With r²SCAN, we obtain for a Zn atom (bonded to 4 O; 3.77 Å from the defect) at interstitial H (charge -1; as H on metal; nearest metals Zn at 1.7 Å, In at 1.9 Å, Zn at 3.2 Å, Ga at 3.3 Å and Ga at 3.3 Å) in amorphous mixed oxide of indium, gallium and zinc in the atomic proportions 1:1:2 (remark: not checked against measurements; a learned potential made the glass; usually not the lowest form at this charge; without the cell's charged background, about 0.2 eV higher per unit of positive charge; with the core hole its sign may differ) a ΔEB(Zn 1s, initial state) with respect to the pristine-film Zn average of -0.35 eV and a Zn 1s binding energy shift in the initial-state approximation, relative to the same atom without the defect of 0.02 eV. Calculations on the V_O+H complex in a-GaZnO with Ga:Zn = 1:5 (mean over 5 sites with 4 Zn around the site) with HSE06 (remark: a learned potential made the glass; not checked against measurements; the RPA puts such levels lower in energy; some of its traps are shallow in r2SCAN, and may ionise in a larger cell) yield a transition level (+/-) below Ec of -0.48 eV and a CTL (+1/-1) depth from the CBM, including any downhill hop at each charge of -0.57 eV. With CCSD(T)//ωB97X-D3(BJ), we obtain for the gas-phase dissociative ionization e⁻ + GaCl3(AsH3) → GaCl2(AsH3) + Cl⁺ + 2 e⁻ (remark: not checked against measurements) a thermodynamic threshold (T = 0 K) of 17.26 eV. Calculations on the etch step CCl4(g) → CCl3 (near the surface, with no covalent bond to it) + Cl (on 1 Co and 1 Si) (CCl4 breaking its C-Cl bond) on clean (111)-oriented CoSi2 surface terminating in a silicon–cobalt–silicon triple layer (1.10 nm² cell) with rev-vdW-DF2//r2SCAN+rVV10 (remark: not checked against measurements) yield an adsorption energy of the reactant in the initial state, negative when bound of -0.37 eV. Calculations on the reaction O-H* + Ru(EtCp)(dmpd) → O-Ru(EtCp)* + Hdmpd (Ru(EtCp)(dmpd) = (2,4-dimethylpentadienyl)(ethylcyclopentadienyl)ruthenium) on methylated amorphous SiO2 with 2.8 × 10¹⁴ Si-CH3/cm² and 1.4 × 10¹⁴ OH/cm² (SiOCH model) (1.45 nm² cell, gas at 10 Pa) with transition-state theory on ωB97M-V//r2SCAN+rVV10 (remark: r2SCAN+rVV10 missed its lab check on sticking probabilities; one patch of a glass that a learned potential made; the saddle may be that of another motion; the slab may have a lower form) yield an Arrhenius activation energy for reaction from the adsorbed state (250 °C) of 1.47 eV, a lg(k/s⁻¹) for the reaction starting from the adsorbed state, 250 °C of -1.1, a log kb (base 10, backward reaction, s⁻¹) at 250 °C of 4.0 and a log10 of the one-way (forward) rate per site in s⁻¹ at 250 °C, with no reverse reaction of -5.9. Calculations on interstitial H in amorphous In-Ga-Zn oxide (In:Ga:Zn = 3:2:1) (174-atom sample no. 8) with HSE06 (remark: a learned potential made the glass; not checked against measurements; the RPA puts such levels lower in energy) yield a depth of the (+1/-1) level below the conduction band edge with each charge state at its most stable site and only the hydride counted at -1 of -0.71 eV and a +1/-1 transition level depth below the conduction band edge, from the global-minimum site of each charge state of -0.50 eV. With RPBE, we obtain for substitutional P on Al sites at the (112)[1-10] symmetric tilt grain boundary of θ-phase CuAl2 (one solute atom per 0.83 nm²) (remark: not checked against measurements) an E_seg,min (from a substitutional site in bulk CuAl2, negative if bound) of -0.25 eV. Calculations on polar orthorhombic (Pca21) Hf0.5Zr0.5O2 with Ca on 6.25% of the cation sites and compensating vacancies on 3.12% of the O sites (stress-free, one quasi-random Hf15Zr15Ca2O62 cell, uniform polarization reversal with oxygen crossing the cation planes, through Pbcm) with PBEsol (remark: the same calculation in r2SCAN+rVV10 missed its lab check; real films switch at far lower fields) yield an intrinsic coercive field for forward switching, from the steepest slope of the energy path of 18.1 MV/cm and an ideal coercive field from the steepest point of the switching energy profile, backward of 18.1 MV/cm. With ωB97M-V/SMD//B3LYP-D4, we obtain for the aqueous cleavage of the Si-O bond of SiF3-OB(OH)3⁻ (a cluster model of borosilicate glass) by OH⁻ (3 further explicit waters, etchant at 1 mol/L, associative path) (remark: this method missed its lab check; continuum solvation is poor at so high a charge) a ΔE_elec of the adduct intermediate Int3 vs. separated reactants of -115.4 kJ mol⁻¹, an electronic energy of the fourth transition state (Si–O bond breaking) with respect to the isolated reactants of -97.5 kJ mol⁻¹ and a ΔEel(separated reactants → product complex) of -135.4 kJ mol⁻¹. Calculations on a surface Ni atom (bonded to 6 Al and 4 Ni, and to I of the adsorbate; level with the adsorbate-free surface's top heavy atom) beside intact adsorbed SiI4 on pristine NiAl(110) (coverage 1.08 per nm²) with r2SCAN+rVV10 (remark: at best metastable, as a reacted form is lower) yield a shortest Ni–Al bond of 2.47 Å, a longest Ni–Al bond of 2.53 Å, a minimum Ni–Ni bond length of 2.86 Å, a maximum bond distance r_max(Ni–Ni) of 2.90 Å and a Ni–I bond length to the adsorbate of 2.66 Å. With scalar-relativistic r2SCAN, we obtain for an isolated system of one neutral magnesium atom and one neutral osmium atom (lowest electronic state found, head-on collision, by centre-of-mass energy) (remark: not checked against measurements) a classical turning point at 300 eV of 0.773 Å, a classical turning point at 1000 eV of 0.546 Å and a classical turning point at 3000 eV of 0.3776 Å. With RPBE + harmonic transition-state theory on rescaled r2SCAN geometries and vibrations, we obtain for O migration by the interstitial mechanism in Ru (space group P63/mmc) (in the fastest direction, along [001]) (remark: the same calculation in r2SCAN missed its lab check on diffusivities; reaching this path from the most stable site may cost more) a base-10 logarithm of the diffusivity D (m²/s) at 100 °C of -19.8, a base-10 logarithm of the diffusivity D (m²/s) at 400 °C of -13.9, a base-10 logarithm of the diffusivity D (m²/s) at 800 °C of -11.1, an Arrhenius activation energy Ea of diffusion at 400 °C of 0.99 eV and a log₁₀[D₀/(m² s⁻¹)] at 400 °C of -6.5. Calculations on Be substituting for Al at the 180° domain wall on (10-10) in wurtzite AlN (the zigzag inversion boundary IDB*, charge -1, one defect per 185 Å² of wall) with r2SCAN+rVV10 yield a shortest bond length of Be at its most favorable position at the domain wall of 1.81 Å, a Be Bader charge at the energetically favored wall site of 1.73 e, a shortest bond length of Be in the energetically favoured domain of 1.82 Å and a Bader charge on Be in the energetically favored domain of 1.73 e. With transition-state theory on rev-vdW-DF2//r2SCAN+rVV10, we obtain for tetrakis(dimethylamido)zirconium adsorbed on a full inhibitor layer of butanethiol (bound by BuSH → C4H9S* + ½ H2; 6.1 per nm²), less one molecule per cell, on clean (111) facet of Cu (1.48 nm² cell, gas at 10 Pa) (remark: not checked against measurements; with estimated vibrations) a log10(θ) at adsorption-desorption equilibrium for the intact molecule, 250 °C, reactions ignored of -10.8. With LAK on r2SCAN geometries, we obtain for an O atom (bonded to 2 In and 2 Zn; 2.89 Å from the defect) at an O vacancy (charge 0; the missing O was bonded to 1 In and 3 Zn; nearest metals Zn at 1.4 Å, Zn at 1.8 Å, Zn at 1.9 Å, In at 2.3 Å and Zn at 3.0 Å) in amorphous InZnO_x (In/Zn = 1/1) (remark: such values missed their lab check; a learned potential made the glass) a ¹⁷O quadrupole coupling constant (C_Q) of -2.02 MHz. With transition-state theory on r2SCAN+rVV10, we obtain for the reaction HfCl4 → HfCl3* + Cl* at a full inhibitor layer of bis(dimethylamino)dimethylsilane (bound by SiMe2(NMe2)2 → SiC6H17N2* + ½ H2; 1.2 per nm²) on clean (111) facet of Pt (1.67 nm² cell, gas at 10 Pa) (remark: not checked against measurements; the product can fall back, so it assumes a further step that takes 1 s; with estimated vibrations) a common logarithm of the net per-site reaction rate in s⁻¹ at 150 °C, competition from other reactions ignored of -3.9, a common logarithm of the net per-site reaction rate in s⁻¹ at 250 °C, competition from other reactions ignored of -3.0 and a common logarithm of the net per-site reaction rate in s⁻¹ at 350 °C, competition from other reactions ignored of -2.3. With one-shot HSE06 on r2SCAN+rVV10 orbitals and geometries, we obtain for a free-standing (100) film of 2 cation layers cut from body-centred tetragonal (P42/mnm) ZnO (indexed on a 5.5 × 5.5 × 3.3 Å cell, bare) (remark: not checked against measurements; the k-mesh can miss a band edge) an average ionization potential of the two surfaces of 6.62 eV, an electron affinity χ (two-surface average) of 3.40 eV and a theoretical bandgap energy (counting any surface states) of 3.22 eV. Calculations on out-diffusion of hydrogen at the (100) face of rhodium (1.7 H atoms/nm², from its most stable site 2.15 to 4.3 Å deep to that up to 2.15 Å deep) with RPBE on rescaled rev-vdW-DF2 geometries yield an effective barrier for the overall process, ZPE not included of 0.43 eV. With r²SCAN, we obtain for an O atom (neighbours Ga at 1.84 Å (which has 4 O), Ga at 1.88 Å (3 O), Zn at 2.03 Å (4 O), Zn at 2.37 Å (5 O); 2.85 Å from the defect) at an O vacancy (charge +1; the missing O was bonded to 1 In, 1 Ga and 2 Zn; nearest metals Ga at 1.6 Å, Zn at 1.8 Å, In at 2.6 Å, Zn at 2.8 Å and Ga at 3.4 Å) in amorphous mixed oxide of indium, gallium and zinc in the atomic proportions 1:3:2 (remark: not checked against measurements; a learned potential made the glass; this form is never the stable one in HSE06) a ¹⁷O Fermi contact term of -53.1 MHz, a ¹⁷O hyperfine tensor eigenvalue closest to zero of -41.9 MHz, an intermediate-magnitude principal value of the ¹⁷O hyperfine tensor of -42.3 MHz and a ¹⁷O hyperfine principal value (largest in magnitude) of -75.2 MHz. With r²SCAN, we obtain for an O atom (bonded to 2 In and 1 Zn; 2.85 Å from the defect) at interstitial H (charge +1; as a hydroxyl; nearest metals Zn at 2.6 Å, Zn at 2.6 Å, Zn at 2.7 Å, In at 2.9 Å and Ga at 3.1 Å) in non-crystalline InGaZnO4 formed by cooling at 270 kelvin per picosecond (remark: not checked against measurements; a learned potential made the glass; without the cell's charged background, about 0.2 eV higher per unit of positive charge; with the core hole its sign may differ) a ΔEB(O 1s, initial state) with respect to the pristine-film O average of -0.38 eV and an O 1s binding energy shift in the initial-state approximation, relative to the same atom without the defect of 0.11 eV. With scalar-relativistic r2SCAN, we obtain for an isolated system of one neutral silicon atom and one neutral chromium atom (lowest electronic state found, spin-unrestricted) (remark: spin-contaminated, so the true ground state's may differ) a number of excess majority-spin electrons at a distance of 0.7 Å of 0.00, a number of excess majority-spin electrons at a distance of 0.8 Å of 0.00, a number of excess majority-spin electrons at a distance of 1.6 Å of 4, a number of excess majority-spin electrons at a distance of 1.8 Å of 4 and a number of excess majority-spin electrons at a distance of 2 Å of 4. Calculations on a freestanding (100)-oriented HfO2 thin film 6 cation layers thick, cut from the ferroelectric orthorhombic Pca2_1 phase (polar axis c, with 4 H2O taken up on each face per 25 Å² cell) with r2SCAN+rVV10 (remark: not checked against measurements) yield a ratio of mid-film to bulk polar displacement along the bulk polar direction of 100 %, a magnitude of the in-plane cation off-centering relative to the anions at the slab center of 0.289 Å and an unsigned cation–anion polar displacement along the film normal at mid-thickness of 0.000 Å. Calculations on the reaction Ru(acac)2(CO)2 → Ru(acac)2(CO)* + CO (Ru(acac)2(CO)2 = bis(acetylacetonato)dicarbonylruthenium) on Cu2O(100) with 5.6 bridging OH per nm² (a model of copper's native oxide) (1.43 nm² cell) with HSE06-D3(BJ)//r2SCAN+rVV10 (remark: not checked against measurements) yield an adsorbed-product state energy with respect to the isolated reactants of -0.04 eV, an overall reaction energy, separated reactants to separated products of -0.18 eV and a reaction energy for desorption of the gaseous product of -0.14 eV. With TASK, we obtain for an O vacancy near the interface of amorphous Al2O3 on amorphous InGaZnO4 (6.6 Å into the amorphous InGaZnO4 from interface 2, at a site bonded to 2 Ga + 1 In + 1 Zn) (remark: one site in one model; a metastable level in HSE06; the glass itself may hold the carrier; includes a wider rearrangement of the stack; not converged with the cell's size; a lower structure may be missing; the same calculation in HSE06 missed its lab check) a +2/+1 trap level above the valence band edge of amorphous InGaZnO4 of 2.42 eV.